{"formula": "surface reaction Si3H8(ad) → SiH3SiH2(ad) + SiH3(ad) on Si-terminated MoSi2(10-11) (hexagonal phase)", "xc": "rev-vdW-DF2", "remark": "a lower path, on which other bonds change too, may exist; further bonds break past the saddle", "silicon–silicon distance in the transition structure (bond being broken) [Å]": 2.60, "imaginary frequency of the transition state (magnitude, rigid slab) [cm⁻¹]": 116, "q_Bader(ads) at the TS [e]": -0.11, "ZPE correction to Ea,fwd [eV]": -0.06}
{"formula": "elementary step SiH3SiHSiH3* + * → SiH3SiH* + SiH3* on Si-terminated TaSi2(10-12)", "xc": "rev-vdW-DF2", "remark": "the saddle has no imaginary mode on a rigid slab; the saddle is mainly another motion than the bond's breaking; further bonds break past the saddle", "silicon–silicon distance in the transition structure (bond being broken) [Å]": 2.44, "q_Bader(ads) at the TS [e]": -0.57, "ZPE correction to Ea,fwd [eV]": -0.06}